DFT results

SrF2 (space group Fm-3m), fluorite structure, uniaxial tension along [100], all other stress components relaxed by r²SCAN -> length of the most stretched F–F bond at 12.5% tensile strain 3.256 angstrom, length of the most stretched F–F bond at 15% tensile strain 3.328 angstrom